When Ni on Mo's site in 2H-MoTe2 (P63/mmc) is calculated with r2SCAN+rVV10, the d$_{NN}$(Ni–Te) at q = +1 is 2.58 Å and the magnitude of the Ni displacement from its lattice site for defect charge +1 is 0.05 Å.